1. C_O + H near the interface of amorphous HfO2 on amorphous InGaZn4O7, in the amorphous InGaZn4O7, 3.7 Å away from interface 1: DFT-r2SCAN (remark: one site in one model; includes a wider rearrangement of the stack; an unsure charge correction; the passivant doesn't stay bonded at the defect; binding against interstitial H probably comes from the glass's unlike sites, not an attraction; not checked against measurements) binding energy (positive if bound) relative to interstitial H 5.8 Å into the amorphous InGaZn4O7 (Fermi level at mid-gap of amorphous InGaZn4O7) 0.24 eV